First-principles data

When Cl6MnNaPb [C2, no. 5] is calculated with r²SCAN+U+rVV10, the magnitude of the Mn spin magnetic moment with spin-orbit coupling is 3.82 μB and the net spin moment with SOC is 4.00 μB per formula unit.